First-principles data

MoSeTe (space group R3m) by PBE+D3(BJ) => electron effective mass 0.52 m_0